With LAK on r2SCAN geometries, we obtain for an O atom (bonded to 2 Ga and 1 Zn at 1.83 to 2.07 Å) in a-InGaZnO4 model prepared by cooling at 270 K/ps (melt-quench model no. 8, without defects) (remark: such values missed their lab check; a learned potential made the glass) a NQCC C_Q for ¹⁷O of 3.14 MHz.